[LDA] Pt2ZrS2Se4 [Cm], sheet, thickness 1 layer (remark: doubtful): ionization potential (IP) = 5.81 eV